formula  symmetry  system  theory  remark  result
titanium nitride  -  +2% biaxial strain in the (001) plane, other dimensions held  PET-OMAD-S (machine-learned potential)  -  energy relative to the unstrained structure 15.67 meV per atom; avg. in-plane stress (+ = tension) 12.62 GPa
ordered CdTe$_{0.25}$S$_{0.25}$Se$_{0.5}$  P3m1, #156  -1.5% biaxial strain in the (0001) plane  Stillinger-Weber (force field)  -  energy relative to the unstrained structure 4.166 meV per atom; avg. in-plane stress (+ = tension) -1.602 GPa
ordered In$_{0.5}$Ga$_{0.5}$S$_{0.25}$Se$_{0.75}$  P3m1, #156  -2% uniaxial strain along [11-20]  r2SCAN+D4  doubtful: it includes the strain energy of another functional's geometry  energy relative to the unstrained structure 2.268 meV per atom
MgCd3Te4  P3m1  +3% uniaxial strain along [11-20], other dimensions held  DFT-LDA  -  energy relative to the unstrained structure 5.371 meV per atom; tension-positive uniaxial stress 1.821 GPa
Nb$_{2}$VN$_{3}$  P$\bar{6}$m2, #187  +2.4% biaxial strain in the (0001) plane  CHGNet 0.3.0 (machine-learned potential)  -  energy relative to the unstrained structure 11.78 meV per atom; avg. in-plane stress (+ = tension) 7.366 GPa
TaSiC2  P63mc  +5.4% shear strain between [1-100] and [11-20]  MACE-MPA-0 (machine-learned potential)  -  energy relative to the unstrained structure 8.532 meV per atom; shear component of the stress tensor 4.046 GPa
ordered W$_{0.5}$Mo$_{0.5}$N  Pmm2, #25  -1% biaxial strain in the (100) plane  MACE-MPA-0 (machine-learned potential)  -  energy relative to the unstrained structure 5.238 meV per atom; avg. in-plane stress (+ = tension) -8.549 GPa
Sr$_{3}$Ni$_{2}$O$_{5}$  Immm, #71  +1.2% biaxial strain in the (100) plane  rigid-ion Morse (force field)  doubtful: it relaxed to a cell whose proportions differ from the given one's by over 8%  energy relative to the unstrained structure 3.679 meV per atom; avg. in-plane stress (+ = tension) 3.279 GPa
WMoIrAg  Pmm2, #25  -0.8% uniaxial strain along [100]  PET-OMat-S (machine-learned potential)  -  energy relative to the unstrained structure 1.019 meV per atom; tension-positive uniaxial stress -2.687 GPa
HfVO$_{4}$  Cmmm, #65  +1.5% biaxial strain in the (001) plane  CHGNet 0.3.0 (machine-learned potential)  -  energy relative to the unstrained structure 4.635 meV per atom; avg. in-plane stress (+ = tension) 4.434 GPa
In3GaP4  R3m  -2.4% biaxial strain in the (0001) plane  GFN1-xTB (tight binding)  -  energy relative to the unstrained structure 11.86 meV per atom; avg. in-plane stress (+ = tension) -3.190 GPa
Ge3Si3N8  C2  -3% biaxial strain in the (100) plane, other dimensions held  MACE-MPA-0+D3(BJ) (machine-learned potential)  -  energy relative to the unstrained structure 29.08 meV per atom; avg. in-plane stress (+ = tension) -15.15 GPa